Calculated properties

With DFT (r2SCAN), we obtain for TiMn4Pt15 in P4/mmm, tetragonal a density of states at the Fermi level of 0.70 per eV per atom.